Calculations on Sr3MnO5 [P4/mmm] with r²SCAN+U yield a formation energy from the elements of -2.80 eV/atom.

With DFT (r2SCAN), we obtain for Ba1 Ca1 H6 N2 [Pm] a formation energy from the elements of -0.60 eV/atom.

With DFT (r2SCAN), we obtain for Co1 Ni1 Se2 [P-4m2] a formation energy from the elements of -0.24 eV/atom.

Calculations on Ag1 Hg1 I3 [Cc] with r²SCAN+rVV10 yield a formation energy from the elements of -0.29 eV/atom.

Calculations on Mn1 O4 Ra2 [Fmm2] with DFT (r2SCAN) yield a formation energy from the elements of -2.51 eV/atom.

Calculations on Al2 Be2 O5 [C2/m] with DFT (PBE) yield a formation energy from the elements of -2.84 eV/atom.

Calculations on Ba1 Gd2 S5 Zn1 [I4/mcm] with DFT (PBE) yield a formation energy from the elements of -1.81 eV/atom.

With r²SCAN+rVV10, we obtain for Ca2SeI2 [P-3m1] a formation energy from the elements of -2.03 eV/atom.